Simulation summary

formula  space group  case  method  remark  photon energy at which absorption reaches 1 per μm [eV]
LiCa3NbN4  C2/c  -  r2SCAN with independent particles and HSE06's gap, where absorption reaches 1 per μm  by direct transitions alone, 0.92 eV above the indirect gap  2.91
Si$_2$P$_4$O$_3$F$_2$  P$\bar{1}$, triclinic  -  r2SCAN+rVV10 with independent particles and HSE06's gap, where absorption reaches 1 per μm  by direct transitions alone, 0.04 eV above the indirect gap  1.44
CdZnGe2As4  I-4  -  r2SCAN with independent particles and r2SCAN's gap, where absorption reaches 1 per μm  -  0.53
Li11Si6As5Te22  C2  gap: HSE06, wavelength: 589, thickness: 30  r2SCAN+rVV10 with independent particles and HSE06's gap, where absorption reaches 1 per μm  by direct transitions alone, 0.23 eV above the indirect gap  1.65
WO$_2$Cl$_2$  Fmm2, orthorhombic  -  an independent-particle absorption spectrum (r2SCAN+D4, shifted to HSE06's gap)  by direct transitions alone, 0.03 eV above the indirect gap  3.62
Cs$_2$VOF$_5$  I4mm, tetragonal  gap: HSE06, wavelength: 589, thickness: 500  PBEsol with independent particles and HSE06's gap, where absorption reaches 1 per μm  -  5.84
NaInO$_2$  R$\bar{3}$m, rhombohedral  -  r2SCAN+rVV10 with independent particles and HSE06's gap, where absorption reaches 1 per μm  by direct transitions alone, 0.46 eV above the indirect gap  4.11
Ca$_2$Hg$_3$Zn$_2$F$_{10}$  P$\bar{1}$, triclinic  -  r2SCAN with independent particles and HSE06's gap, where absorption reaches 1 per μm  by direct transitions alone, 0.32 eV above the indirect gap  3.35